{"compound": "the reaction Mo(C2H5)F* → MoF* + C2H5* on Mo(110)", "method": "harmonic transition-state theory on rev-vdW-DF2", "remark": "this method missed its lab check on barriers", "log₁₀ of the forward rate constant k_f (s⁻¹) at 200 °C": 6.8, "log₁₀ of the forward rate constant k_f (s⁻¹) at 300 °C": 7.9, "log₁₀ of the forward rate constant k_f (s⁻¹) at 400 °C": 8.7, "base-10 logarithm of the per-site reverse rate constant in s⁻¹ at 300 °C and unit coverages": 7.7}
{"compound": "elementary step SiBr₂* + * → SiBr* + Br* on tetragonal WSi₂(112) with Si termination", "method": "harmonic transition-state theory on rev-vdW-DF2", "remark": "this method missed its lab check on barriers", "log₁₀ of the forward rate constant k_f (s⁻¹) at 200 °C": 10.7, "log₁₀ of the forward rate constant k_f (s⁻¹) at 300 °C": 11.0, "log₁₀ of the forward rate constant k_f (s⁻¹) at 400 °C": 11.2, "base-10 logarithm of the per-site reverse rate constant in s⁻¹ at 300 °C and unit coverages": 8.3, "common logarithm of the reaction probability per molecule striking the surface from the gas at 300 °C": 0.0}
{"compound": "Ru(0001) surface reaction H* + AlF* → HF* + Al*", "method": "harmonic transition-state theory on optB88-vdW//rev-vdW-DF2", "remark": "the same calculation in rev-vdW-DF2 missed its lab check on barriers; only an estimate, as no saddle converged", "log10 of the forward rate constant in site⁻¹ s⁻¹ at 200 °C and unit coverages": -12.6, "log10 of the forward rate constant in site⁻¹ s⁻¹ at 300 °C and unit coverages": -7.8, "log10 of the forward rate constant in site⁻¹ s⁻¹ at 400 °C and unit coverages": -4.4, "base-10 logarithm of the per-site reverse rate constant in s⁻¹ at 300 °C and unit coverages": 13.1}
{"compound": "Cl-transfer step from adsorbed AlCl₃ to the W(110) surface, AlCl₃* → AlCl₂* + Cl*", "method": "harmonic transition-state theory on optB88-vdW//rev-vdW-DF2", "remark": "the same calculation in rev-vdW-DF2 missed its lab check on barriers; it probably has a faster way to split", "log₁₀ of the forward rate constant k_f (s⁻¹) at 200 °C": 12.0, "log₁₀ of the forward rate constant k_f (s⁻¹) at 300 °C": 12.1, "log₁₀ of the forward rate constant k_f (s⁻¹) at 400 °C": 12.2, "common logarithm of the reaction probability per molecule striking the surface from the gas at 300 °C": 0.0}
{"compound": "H-transfer step from adsorbed CH₃CHC to the Ni(111) surface, CH₃CHC* → CH₂CHC* + H*", "method": "harmonic transition-state theory on rev-vdW-DF2", "remark": "this method missed its lab check on barriers", "log₁₀ of the forward rate constant k_f (s⁻¹) at 200 °C": 5.6, "log₁₀ of the forward rate constant k_f (s⁻¹) at 300 °C": 6.8, "log₁₀ of the forward rate constant k_f (s⁻¹) at 400 °C": 7.7, "base-10 logarithm of the per-site reverse rate constant in s⁻¹ at 300 °C and unit coverages": 7.6}
{"compound": "decomposition SiFI* → SiF* + I* over Ni-terminated δ-Ni₂Si(100), indexed with b < a < c", "method": "harmonic transition-state theory on optB88-vdW//rev-vdW-DF2", "remark": "the same calculation in rev-vdW-DF2 missed its lab check on barriers; an adsorbate has partly split; the saddle is mainly another motion than the bond's breaking", "log₁₀ of the forward rate constant k_f (s⁻¹) at 200 °C": 9.5, "log₁₀ of the forward rate constant k_f (s⁻¹) at 300 °C": 10.0, "log₁₀ of the forward rate constant k_f (s⁻¹) at 400 °C": 10.3}
{"compound": "Al(CH₂CHCH₂)(C₂H₅)(ads) → Al(C₂H₅)(ads) + CH₂CHCH₂(ads) on mixed-terminated (Al/Rh) RhAl(110)", "method": "harmonic transition-state theory on rev-vdW-DF2", "remark": "this method missed its lab check on barriers; a bond is so stretched that an adsorbate may be little more than its pieces", "log₁₀ of the forward rate constant k_f (s⁻¹) at 200 °C": 10.7, "log₁₀ of the forward rate constant k_f (s⁻¹) at 300 °C": 11.0, "log₁₀ of the forward rate constant k_f (s⁻¹) at 400 °C": 11.3}
{"compound": "CH₂C(O)CHC(CH₂)O* dissociation to CH₂C(O)CHC(CH)O* + H* on CO/Rh(111) with 6.0 CO species/nm²", "system": "simulation cell of 1.01 nm² in the surface plane", "method": "harmonic transition-state theory on rev-vdW-DF2", "remark": "this method missed its lab check on clean surfaces' barriers", "log₁₀ of the forward rate constant k_f (s⁻¹) at 200 °C": 1.9, "log₁₀ of the forward rate constant k_f (s⁻¹) at 300 °C": 3.9, "log₁₀ of the forward rate constant k_f (s⁻¹) at 400 °C": 5.3, "base-10 logarithm of the per-site reverse rate constant in s⁻¹ at 300 °C and unit coverages": 7.3}
{"compound": "dissociation of Al(acac)(CH₃)* into Al(CH₃)* and acac* on Al/Co-terminated CoAl(110)", "system": "acac: acetylacetonate", "method": "harmonic transition-state theory on rev-vdW-DF2", "remark": "this method missed its lab check on barriers; the program warned about an electronic state; the saddle has no imaginary mode on a rigid slab; DFT didn't follow the whole path", "log₁₀ of the forward rate constant k_f (s⁻¹) at 200 °C": 5.0, "log₁₀ of the forward rate constant k_f (s⁻¹) at 300 °C": 6.5, "log₁₀ of the forward rate constant k_f (s⁻¹) at 400 °C": 7.6}
{"compound": "elementary step cyclo[CH₂CH₂CH₂CHCH]_ads → cyclo[CH₂CH₂CHCHCH]_ads + H_ads at the Si-terminated NiSi₂(111) surface", "method": "harmonic transition-state theory on RPBE//rev-vdW-DF2", "log₁₀ of the forward rate constant k_f (s⁻¹) at 200 °C": 3.9, "log₁₀ of the forward rate constant k_f (s⁻¹) at 300 °C": 5.7, "log₁₀ of the forward rate constant k_f (s⁻¹) at 400 °C": 6.9, "base-10 logarithm of the per-site reverse rate constant in s⁻¹ at 300 °C and unit coverages": 7.7, "common logarithm of the reaction probability per molecule striking the surface from the gas at 300 °C": -10.8}
{"compound": "the reaction CuCl* + Si* → Cu* + SiCl* on Cu(111)", "method": "harmonic transition-state theory on r2SCAN+rVV10//rev-vdW-DF2", "remark": "the same calculation in rev-vdW-DF2 missed its lab check on barriers; the saddle is only one stage's, and another may be higher; a lower minimum lies just before the saddle; DFT didn't follow the whole path", "log10 of the forward rate constant in site⁻¹ s⁻¹ at 200 °C and unit coverages": 12.8, "log10 of the forward rate constant in site⁻¹ s⁻¹ at 300 °C and unit coverages": 12.8, "log10 of the forward rate constant in site⁻¹ s⁻¹ at 400 °C and unit coverages": 12.8}
{"compound": "CH₃OH(ads) → CH₃(ads) + OH(ads) on mixed-terminated (Co/Si) CoSi(100)", "method": "harmonic transition-state theory on RPBE//rev-vdW-DF2", "log₁₀ of the forward rate constant k_f (s⁻¹) at 200 °C": 0.2, "log₁₀ of the forward rate constant k_f (s⁻¹) at 300 °C": 2.6, "log₁₀ of the forward rate constant k_f (s⁻¹) at 400 °C": 4.3, "base-10 logarithm of the per-site reverse rate constant in s⁻¹ at 300 °C and unit coverages": -5.8, "common logarithm of the reaction probability per molecule striking the surface from the gas at 300 °C": -11.8}
{"compound": "reaction of adsorbed Mo(NH₂)Cl₃ with adsorbed H to produce adsorbed Mo(NH₂)Cl₂ and HCl on the Mo/N-terminated (001) surface of β-Mo₂N", "method": "harmonic transition-state theory on optB88-vdW//rev-vdW-DF2", "remark": "the same calculation in rev-vdW-DF2 missed its lab check on barriers; the program warned about an electronic state; only an estimate, as no saddle converged", "log10 of the forward rate constant in site⁻¹ s⁻¹ at 200 °C and unit coverages": -15.0, "log10 of the forward rate constant in site⁻¹ s⁻¹ at 300 °C and unit coverages": -9.9, "log10 of the forward rate constant in site⁻¹ s⁻¹ at 400 °C and unit coverages": -6.4, "base-10 logarithm of the per-site reverse rate constant in s⁻¹ at 300 °C and unit coverages": 6.7}
{"compound": "CH₃NCH* → CH₃N* + CH* on the Si-terminated (101̄1) surface of hexagonal MoSi₂", "method": "harmonic transition-state theory on r2SCAN+rVV10//rev-vdW-DF2", "remark": "the same calculation in rev-vdW-DF2 missed its lab check on barriers; the barrier may be too low, as DFT didn't follow the whole path", "log₁₀ of the forward rate constant k_f (s⁻¹) at 200 °C": 1.3, "log₁₀ of the forward rate constant k_f (s⁻¹) at 300 °C": 3.4, "log₁₀ of the forward rate constant k_f (s⁻¹) at 400 °C": 4.9, "base-10 logarithm of the per-site reverse rate constant in s⁻¹ at 300 °C and unit coverages": -1.0}
{"compound": "TiI₂* + H* -> TiI* + HI* on N/Ti-terminated TiN (100)", "method": "harmonic transition-state theory on rev-vdW-DF2", "remark": "this method missed its lab check on barriers; the saddle is mainly another motion than the bond's breaking", "log10 of the forward rate constant in site⁻¹ s⁻¹ at 200 °C and unit coverages": -11.8, "log10 of the forward rate constant in site⁻¹ s⁻¹ at 300 °C and unit coverages": -7.3, "log10 of the forward rate constant in site⁻¹ s⁻¹ at 400 °C and unit coverages": -4.2, "base-10 logarithm of the per-site reverse rate constant in s⁻¹ at 300 °C and unit coverages": 12.9}
{"compound": "iPr-amd* + NH₃* → HiPr-amd* + NH₂* on the Co(0001) surface", "system": "HiPr-amd: N,N'-diisopropylacetamidine, iPr-amd: N,N'-diisopropylacetamidinate", "method": "harmonic transition-state theory on RPBE//rev-vdW-DF2", "log10 of the forward rate constant in site⁻¹ s⁻¹ at 200 °C and unit coverages": -1.3, "log10 of the forward rate constant in site⁻¹ s⁻¹ at 300 °C and unit coverages": 1.0, "log10 of the forward rate constant in site⁻¹ s⁻¹ at 400 °C and unit coverages": 2.6, "base-10 logarithm of the per-site reverse rate constant in s⁻¹ at 300 °C and unit coverages": 8.4}